1. O diffusion along the Σ17 (410)[001] symmetric tilt grain boundary in fcc Cu: RPBE (remark: the same calculation in r2SCAN missed its lab check) energy difference between substitutional O and the most stable state of O there 0.29 eV, excess energy of O on an interstitial site over the most favorable O configuration there 0.00 eV
2. O diffusion in Mo (bulk): PBEsol (remark: the same calculation in r2SCAN missed its lab check) energy difference between substitutional O and the most stable state of O there 0.28 eV